MACE-MPA-0+D3(BJ) (machine-learned potential) gives Ba$_{2}$LaO$_{6}$Ta (C2/m) a ΔH$_{f}$ of -3.33 eV per atom.
revPBE predicts that Al$_{2}$PSb (R3m) ((0001) plane strained biaxially by +0.8%) has a calculated E$_{g}$ (direct) of 0.464 eV.
PBE predicts that Li$_{6}$S$_{8}$SnW (P$\bar{4}$2m) has an elastic stiffness coefficient c$_{44}$ of 1.57 GPa.
PBEsol predicts that C$_{5}$CrTa$_{4}$ (R$\bar{3}$m) ((10$\bar{1}$0) plane strained biaxially by -1%) has a magnetic moment of 0.16 μB/atom.
MACE-MPA-0 (machine-learned potential) gives Co$_{3}$Fe$_{5}$ (C2/m) ((001) plane strained biaxially by +1.2%) a strain energy of 3.621 meV per atom and a mean in-plane normal stress in the tension-positive convention of 4.073 GPa.
MACE-MPA-0 (machine-learned potential) gives AlCCrTi (P$\bar{3}$m1) (P3m1-ordered, unlike-pair fraction 17%) a ΔH$_{f}$ of -0.45 eV per atom.
GLLB-SC predicts that Ge$_{3}$N$_{8}$Si$_{3}$ (Pm) (uniaxial strain ε = +3% along [100]) (remark: doubtful) has a directional harmonic mean hole mass ⟨1/m$_{h}$*⟩⁻¹ of 1.913 mₑ.
revTPSS gives TaHfC2 (P-6m2) a DOS near E$_{F}$ (about ±0.4 eV) of 0.367 states/eV per atom.